Calculated properties

crystal & space group & system & functional & remark & result \\
\hline
splitting of SiO(OH)⁺ in vacuum into neutral SiO and the OH cation & - & - & ωB97M-V//ωB97X-D3(BJ) & not checked against measurements & 0 K dissociation energy 6.36 eV \\
gas-phase reaction Al(CH3)3 + HOSiH2OSiH2OH → Al(OSiH2OSiH2OH)(CH3)2 + CH4 & - & second reactant: a molecular model of a pair of neighbouring silanols; surface modeled: silica & ωB97M-V//ωB97X-D3(BJ) & not checked against measurements; a proton relay through the neighboring OH wasn't searched, and can be far lower & ΔH‡ (298 K, singlet path, vs. separated reactants) -30.2 kJ/mol \\
silicon carbodiimide nitride & Aea2 & germanium at the carbon position & DD-RSH-CAM & - & zero-phonon line for hole capture in charge state -1 3.76 eV; Franck–Condon relaxation energy on hole trapping by the -1 charge state 1.19 eV; average phonon energy for hole capture in charge state -1 73 meV; classical barrier for nonradiative hole capture in charge state -1 1.39 eV; peak photon energy emitted if hole capture by the -1 charge state is radiative 2.57 eV; emission FWHM at room temperature for hole capture in charge state -1 0.74 eV \\
InF3(01-12) & - & reaction In(OCH3)2* + F* → In vacancy + InF(OCH3)2(g) at a top In atom (originally bonded to 6 F), 1.17 nm² cell & RPBE//r2SCAN+rVV10 & not checked against measurements & E_des(etch product) 3.18 eV \\
bare Ru(0001) & - & tricarbonyl(trimethylenemethane)ruthenium adsorbed on a full inhibitor layer of ethanol (bound by EtOH → C2H5O* + ½ H2; 5.7 per nm²), less one molecule per cell,, 1.57 nm² cell, gas at 10 Pa & transition-state theory on r2SCAN+rVV10 & not checked against measurements; it binds more strongly between the inhibitors; with estimated vibrations & common logarithm of the fraction of sites occupied by the intact molecule at equilibrium at 250 °C, disregarding reactions -10.4 \\
rutile TiO2 with 1 Ba for Ti and 1 O vacancy in 16 formula units & - & lowest arrangement found, stress-free, space group P1, the ideal rutile cell's axes a ≤ b, single domain at 0 K and fixed strain & r2SCAN+rVV10 with PBEsol's Born charges and ε∞ & this method missed its lab check; the rutile cell is partly reconstructed; the rutile cell can't hold a distortion that may lower it; the cell is polar, so this may be a frozen ferroelectric's response; undoped rutile TiO2 comes out much too soft & large-signal ε_r (E ∥ c, ±1 MV/cm) 75.4; field-induced polarization at 1 MV/cm along c (stiffer field polarity) 6.47 μC cm⁻²; charged energy density at 1 MV/cm along c, in the less polarisable sense 3.22 J/cm³; induced polarization P_ind at E = 1 MV/cm (along c, softer polarity) 6.70 μC cm⁻²; stored energy density at 1 MV/cm along c (softer field polarity) 3.37 J/cm³ \\
the aqueous oxidation of the Si-Si bond of SiF3-Si(SiH3)3 (a cluster model of silicon) by H2O2 & - & 3 further explicit waters, etchant at 1 mol/L, multistep oxidation & ωB97M-V/SMD//B3LYP-D4 & this method missed its lab check; the change with temperature is unreliable & free energy of activation ΔG_act (80 °C, max. rise from reactants or any prior minimum) 66.9 kJ/mol; log10 of the Eyring rate constant per bond (s⁻¹) at 80 °C and 1 M etchant 3.0 \\
tellurium-alloyed rutile TiO₂ containing 2 Te in place of Ti per 8 formula units & - & space group Cm, single quasi-random configuration, relaxed stress-free cell, referred to ideal rutile axes with a ≤ b & PBEsol on r2SCAN+rVV10 geometries & this method missed its lab check & optical relative permittivity parallel to a 7.31; high-frequency relative permittivity ε_∞ in the b direction 7.31; clamped-ion dielectric constant in the c direction 9.19 \\
gas-phase dissociative ionization e⁻ + Cu(allyl)2 → Cu(allyl) + allyl⁺ + 2 e⁻ & - & - & r2SCAN-D4//ωB97X-D3(BJ) & not checked against measurements & 0 K thermochemical limit for the reaction 10.10 eV \\
wurtzite gallium nitride & - & platinum at the gallium position, neutral charge state, spin moment 3 μ_B, defect density 1×10²⁰ cm⁻³ & HSE06 (partly with r2SCAN force constants) + T-matrix and Boltzmann transport & the same calculation in r2SCAN missed its lab check; leaves out scattering by the defect's spin or reorientation & average phonon-defect relaxation rate 1/τ at 1 THz, mass mismatch only 0.16 ns⁻¹; average phonon-defect relaxation rate 1/τ at 1.5 THz, mass mismatch only 1.0 ns⁻¹; average phonon-defect relaxation rate 1/τ at 2 THz, mass mismatch only 4.7 ns⁻¹; average phonon-defect relaxation rate 1/τ at 3 THz, mass mismatch only 94 ns⁻¹; average phonon-defect relaxation rate 1/τ at 4 THz, mass mismatch only 84 ns⁻¹; average phonon-defect relaxation rate 1/τ at 6 THz, mass mismatch only 34 ns⁻¹ \\
Ir(111) with one fcc-bound O atom per four top-layer Ir atoms (2×2 periodicity) & - & O atom (in C10H10Co2O4; bonded to C; O-C 1.15 Å; one of 2 alike) of reacted dicobalt hexacarbonyl tert-butylacetylene (split into C10H10Co2O4 (on Ir), CO (on Ir and O) and CO2 (with O from the slab, with no bond to the surface)), adsorbed at an areal density of 0.98/nm² & r2SCAN ΔSCF on r2SCAN+rVV10 geometries & its lab check passed, but had no case like this; other products may be lower & BE(O 1s) relative to the Fermi edge with single-line experimental calibration 531.95 eV \\
Au transport along the Σ9 (221) symmetric [11̄0]-tilt grain boundary in face-centered cubic Cu & - & - & RPBE & the same calculation in r2SCAN missed its lab check; may depend on the cell's width & activation energy Q for diffusion parallel to [11̄0], incl. any defect formation 0.83 eV; activation energy in the easiest direction minus the bulk value -0.74 eV; ΔQ + E_seg for the direction of lowest activation energy, with ΔQ = Q_gb − Q_bulk -0.91 eV \\